First-principles data

HfTiS2Se2 [C2/m], P substituting for S, 1 in 12; HSE06+D3(BJ); computed gap between the highest occupied and lowest unoccupied levels: 0.000 eV
tin germanide SnGe₂ [Imma], (001) surface, 12.0 Å slab, dangling bonds saturated with H; r2SCAN; nucleus-to-nucleus film thickness excluding hydrogen atoms: 10.84 Å; shortest distance between non-H atoms: 2.453 Å
tungsten molybdenum carbide W₃MoC₄ [P-6m2], (11-20) surface, slab thickness = 7.2 Å; optPBE-vdW (remark: doubtful); density of states within about 0.2 eV of the Fermi energy: 0.396 states/eV per atom
magnesium vanadium sulfide MgV₄S₈ [F-43m], (001) surface, slab thickness = 4.9 Å; PBEsol+SOC; magnetic moment per atom: 0.46 Bohr magnetons per atom
CaCdC₄N₄S₄ [C2]; r2SCAN (remark: doubtful: the cell and its end members may not have kept one structure); excess enthalpy over a mechanical mixture of C2/c CaC₂N₂S₂ and C2/c CdC₂N₂S₂: 6.637 meV/atom
Cs-Rb-Mg-Sn compound CsRbMgSn [Amm2], Sb-for-Sn substitution (site 1 of 2), substituted fraction x = 1/8; HSE06; computed widest DOS gap near the Fermi level E_F: 0.207 eV; maximum spin magnetic moment on a single atom: 0.043 μB
WVO4 [Pbcn], (010) surface, 5.5 Å film; PBEsol (remark: not the ground state); γ_surf: 1.46 J m⁻²
Bi2SSeI2 [Pm], sheet, 1 layer; r2SCAN+D3(BJ); computed band gap: 2.00 eV
CsHO(100) surface [Pnma], slab thickness = 4.4 Å; PBEsol; computed minimum direct band gap: 2.829 eV
CsCl-type PtAl; r2SCAN+SOC; density of states within about 0.4 eV of the Fermi energy: 0.330 states/eV per atom
ZrS₂Br₂ [P-1], two-dimensional crystal, thickness of 2 layers; rev-vdW-DF2; electron effective mass m*: 2.70 m0
zirconium tungsten tantalum carbide ZrWTa₂C₄ [P-1]; HSEsol; density of states within about 0.4 eV of the Fermi energy: 0.296 states/eV per atom